DFT results

crystal, symmetry, theory, permittivity at 633 nm (ε1), permittivity at 633 nm (ε2)
Ga1 La2 Ru1, P2_1/m, r2SCAN meta-GGA, -2.5, 21
Al4 La1 Pd1, Pmma, r2SCAN meta-GGA, 2.4, 29
Pt2MnGa, P4/mmm, r2SCAN meta-GGA, 2.3, 16
Nb1 Ti2 Zn2, P-1, r2SCAN meta-GGA, 0.57, 24